Calculated properties

Crystal & Symmetry & Theory & Highest polar longitudinal frequency [cm-1] \\
\hline
orthorhombic Na$_2$ZnBr$_4$ & Pnma & r²SCAN and r²SCAN+rVV10 & 249 \\
hexagonal NaBeAs & P6$_3$/mmc & DFT-r2SCAN & 621 \\
CaGeIrO6 & P-31c & r²SCAN and HSE06 & 722 \\
Sr(OH)Cl·4H2O & P-1 & r²SCAN and r²SCAN+rVV10 & 3717 \\
monoclinic Sn$_2$OF$_2$ & C2/m & r²SCAN and r²SCAN+rVV10 & 639 \\
GaSiO3 & P-31m & DFT-r2SCAN & 942 \\
monoclinic Dy(OH)$_2$Cl & P2$_1$/m & r²SCAN and r²SCAN+rVV10 & 3730 \\
α-Na$_2$UO$_4$ & - & DFT-r2SCAN & 795 \\
triclinic K$_2$SnSe$_3$ & P$\bar{1}$ & r²SCAN and r²SCAN+rVV10 & 286 \\
CsAuSe3 & C2/c & r²SCAN and r²SCAN+rVV10 & 237 \\
rhombohedral DyZnPO & R$\bar{3}$m & DFT-r2SCAN & 568 \\
orthorhombic RbGeBr$_3$ & Pna2$_1$ & r²SCAN and r²SCAN+rVV10 & 217 \\
sulvanite Cu$_3$NbS$_4$ & - & DFT-r2SCAN & 442 \\
Cs2KNiF6 & I4/mmm & r²SCAN+U and HSE06 & 642 \\
tetragonal Mg$_2$B$_{24}$C & P$\bar{4}$n2 & DFT-r2SCAN & 1117 \\
MgAl2Te2Se2 & C2 & r²SCAN and r²SCAN+rVV10 & 379 \\